Calculated properties

[HSE06] Zn5S3Se2 (Cm): calculated band gap = 2.75 eV
[r²SCAN] orthorhombic LiAgRh4 (Pmmm), +2.4% shear deformation between [010] and [001]: mean distance to the nearest neighbour = 2.528 Å, shortest distance from Li to its first shell of neighbours = 2.452 Å, longest distance from Li to its first shell of neighbours = 2.722 Å